Computed values

At the optB88-vdW//rev-vdW-DF2 level, Mo((CH3)3CN)2(N(CH3)2)2 adsorbed on Si-terminated tetragonal MoSi2(112) (remark: the same calculation in rev-vdW-DF2 missed its lab check on binding energies) shows a harmonic free energy of adsorption at 10 Pa (200 °C) of -1.32 eV, a harmonic free energy of adsorption at 10 Pa (300 °C) of -0.93 eV and a harmonic free energy of adsorption at 10 Pa (400 °C) of -0.55 eV. At the rev-vdW-DF2 level, the reaction cyclo[CH2CH2CH2CH2CH]* → cyclo[CH2CH2CH2CHCH]* + H* on N-terminated ε-TaN(10-11) (remark: this method missed its lab check) shows an activation barrier from the adsorbed reactant of 0.33 eV. At the CCSD(T)//ωB97X-D3(BJ) level, the gas-phase dissociative electron attachment e⁻ + TeMe → Te⁻ + CH3 (remark: not checked against measurements) shows a thermochemical threshold energy at 0 K of 0.32 eV. According to r2SCAN, the N_O defect in a-In-Ga-Zn-O with a cation ratio of In:Ga:Zn = 2:3:1 (for EF at the conduction band minimum and ½N2 and ½O2 reservoirs, at the oxygen site formerly bound to gallium at 1.84 and 1.87 Å and indium at 2.07 Å) (remark: a learned potential made the glass; not checked against measurements, and a related check on crystals missed; one site in one model) has a formation energy (charge +1) of 6.08 eV and a formation energy (charge -1) of 3.90 eV. According to rev-vdW-DF2, star-C4 adsorbed on Ir(211) (star-C4: three bare carbon atoms around a fourth) (remark: this method missed its lab check; the surface itself rearranges) has a formation energy (against CH4(g) and H2(g)) of 6.61 eV. At the RPBE//r2SCAN+rVV10 level, (2,4-dimethylpentadienyl)(ethylcyclopentadienyl)ruthenium adsorbed on bare W(110) surface (surface cell area 1.13 nm²) (remark: not checked against measurements; crowded by its periodic images; the adsorbed molecule has a nearly broken bond) shows a molecular adsorption energy (negative if bound) of -0.89 eV. At the r2SCAN on r2SCAN+rVV10 geometries level, a C atom (in C7H6O; bonded to H, O and C, and to N of the surface) of reacted benzaldehyde (inserted into a surface Si-N bond) on amorphous Si3N4 with 4.3 NH2 and 4.3 NH per nm² (coverage 0.86 per nm²) (remark: one small patch, and a learned potential made the glass; the surface is metastable, as it has a lower form; other products may be lower) shows a Bader charge of C (ground state) of 0.85 e, a Bader charge of C (with the core hole, counting its charge) of -0.24 e and an adsorbate's gain of Bader electrons with the core hole (which overstates the charge transfer) of 0.66. According to harmonic transition-state theory on rev-vdW-DF2, the reaction W((CH3)3CN)2* → W(CH3C(CH2)(CH3)N)((CH3)3CN)* + H* on Si-terminated tetragonal WSi2(112) (remark: this method missed its lab check on barriers) has a log10 of the forward rate constant in s⁻¹ (200 °C) of -1.8, a log10 of the forward rate constant in s⁻¹ (300 °C) of 0.7, a log10 of the forward rate constant in s⁻¹ (400 °C) of 2.5 and a log10 of the backward rate constant in s⁻¹ (300 °C, per site at unit coverages) of -6.3. At the r2SCAN with semicore states level, a Ga atom (bonded to 4 O at 1.83 to 1.86 Å) (the 2nd highest in coupling of 3 such) in amorphous In-Ga-Zn-O (In:Ga:Zn = 2:2:1) (sample 8, generated by quenching, no defect introduced) (remark: such values missed their lab check; a learned potential made the glass) shows a quadrupole coupling C_Q of ⁷¹Ga of 7.1 MHz. At the transition-state theory with Eckart tunneling on CCSD(T)//ωB97X-D3(BJ) level, the gas-phase addition reaction of WOF4 with HI giving W(OH)F4I (remark: not checked against measurements; may be far slower at low pressure; its basis overbinds saddles with such heavy atoms, so the barrier is probably too low) shows a log10 of the rate constant in cm³ molecule⁻¹ s⁻¹ (100 °C, high-pressure limit) of -27.2, a log10 of the rate constant in cm³ molecule⁻¹ s⁻¹ (200 °C, high-pressure limit) of -24.3, a log10 of the rate constant in cm³ molecule⁻¹ s⁻¹ (300 °C, high-pressure limit) of -22.3 and a log10 of the rate constant in cm³ molecule⁻¹ s⁻¹ (400 °C, high-pressure limit) of -20.9. At the ωB97M-V//ωB97X-D3(BJ) level, the vapor-phase conversion of WCl5 to W(CH3N(CH3)NH)Cl4 by protonolysis with (CH3)2NNH2 (byproduct HCl) shows a Eckart tunneling factor at the highest transition state (100 °C) of 1, a Eckart tunneling factor at the highest transition state (200 °C) of 1, a Eckart tunneling factor at the highest transition state (300 °C) of 1 and a Eckart tunneling factor at the highest transition state (400 °C) of 1. At the r2SCAN + SOC + Boltzmann transport with a constant mean free path level, rutile platinum(IV) oxide (geometry optimized at the r²SCAN level) (remark: not checked against measurements; it has a gap, or nearly one, in some functional, so may be no metal; the lattice has imaginary phonons at 295 K in one or more functionals) shows a transverse orbital magnetoresistance Δρ/ρ (averaged over three axes, with field times mean free path at 100 T nm) of 0.89 %, a transverse orbital magnetoresistance Δρ/ρ (averaged over three axes, with field times mean free path at 1000 T nm) of 50 %, a longitudinal orbital magnetoresistance Δρ/ρ (averaged over three axes, with field times mean free path at 100 T nm) of 0.39 % and a longitudinal orbital magnetoresistance Δρ/ρ (averaged over three axes, with field times mean free path at 1000 T nm) of 13 %. At the r2SCAN level, a Zn atom (neighbours O at 2.04, 2.08, 2.11 and 2.13 Å; H at 1.67 Å; nearest metal Zn at 2.92 Å; 1.67 Å from the defect) at interstitial H (charge -1; as H on metal; nearest metals Zn at 1.7 Å, In at 1.9 Å, In at 3.0 Å, In at 3.3 Å and Ga at 3.4 Å) in amorphous In-Ga-Zn-O (In:Ga:Zn = 3:1:1) (remark: such values missed their lab check; a learned potential made the glass; usually not the lowest form at this charge) shows a quadrupole coupling C_Q of ⁶⁷Zn of 18.8 MHz and a field-gradient asymmetry η of 0.79. According to r2SCAN+rVV10, a C atom (bonded to 2 H, C and N; one of 2 alike) of intact adsorbed trimethyl(pyrrolidino)silane on amorphous Al2O3 with a surface OH density of 7.2 nm⁻² (0.90 nm⁻² coverage) (remark: one small patch, and a learned potential made the glass; the surface is metastable, as it has a lower form; a bond of the surface opens) has a bond length C-H of 1.09 Å, a bond length C-C of 1.52 Å, a bond length C-N of 1.53 Å and a height above the adsorbate-free surface's top heavy atom of 0.7 Å. According to r2SCAN, a defect pair of nitrogen on a lattice site and oxygen on a lattice site in diamond (carbon) (lowest-energy structure taken separately for each charge) has a relaxation volume (charge +1, Fermi level at the valence band top) of 2.1 Å³, a relaxation volume (charge +1, Fermi level at the conduction band bottom) of 2.9 Å³, a slope of the formation energy with tensile biaxial strain in the (001) plane (charge +1, Fermi level at the valence band top) of -104 meV/%, a slope of the formation energy with tensile strain under uniaxial stress along [110] (charge +1, Fermi level at the valence band top, minimum over orientations) of -161 meV/% and a slope of the formation energy with tensile strain under uniaxial stress along [110] (charge +1, Fermi level at the valence band top, maximum over orientations) of 58 meV/%. According to r2SCAN on HSE06 geometries, Ni on Si's site in diamond cubic Si [Fd-3m] (charge +1, spin 1/2, about C3v symmetry, nucleus: Si with 4 Si at 2.36 Å, 7.64 Å from the atom with the most spin, mean of 3 alike) (remark: sensitive to the k-mesh) has a net spin on the atom (in its Voronoi cell) of 0.009 electrons.